First-principles data

tetragonal Re5Al8 in I4/mmm, No. 139
functional: r2SCAN
remark: the magnetic order is undecided
largest atomic moment: 0.47 μB
magnetisation: 0.13 T
size of the spin polarisation at Fermi level: 45 %
lead of parallel spins over the best other order: -0.2 meV per magnetic atom

orthorhombic CoSbTe2 in Immm, No. 71
functional: r²SCAN+rVV10
largest atomic moment: 1.12 μB
magnetisation: 0.12 T
size of the spin polarisation at Fermi level: 92 %
lead of parallel spins over the best other order: 42 meV per magnetic atom

monoclinic Co4NiPt in C2, No. 5
functional: r2SCAN
largest atomic moment: 2.01 μB
magnetisation: 1.41 T
size of the spin polarisation at Fermi level: 63 %
lead of parallel spins over the best other order: 34 meV per magnetic atom

LiV4O10 in C2/m
functional: r2SCAN
remark: the magnetic order is undecided
largest atomic moment: 0.23 μB
magnetisation: 0.00 T
size of the spin polarisation at Fermi level: 0.00 %
lead of parallel spins over the best other order: -1 meV per magnetic atom

triclinic CsNb4O10 in P-1, No. 2
functional: r2SCAN
remark: the magnetic order is undecided
largest atomic moment: 0.11 μB
magnetisation: 0.04 T
size of the spin polarisation at Fermi level: 40 %
lead of parallel spins over the best other order: 3 meV per magnetic atom

cubic Ni6PtO8 in Fm-3m, No. 225
functional: r²SCAN+U
largest atomic moment: 1.67 μB
magnetisation: 0.00 T
lead of parallel spins over the best other order: -97 meV per magnetic atom

tetragonal CaGd3Tb4N8 in I4/mmm, No. 139
functional: r2SCAN
remark: 4f moments left out
largest atomic moment: 6.90 μB
magnetisation: 0.97 T
size of the spin polarisation at Fermi level: 86 %
lead of parallel spins over the best other order: 15 meV per magnetic atom

triclinic Mo7Si15BPO48 in P1, No. 1
functional: r²SCAN+U
remark: the magnetic order is undecided
largest atomic moment: 1.07 μB
magnetisation: 0.00 T
lead of parallel spins over the best other order: -6.1 meV per magnetic atom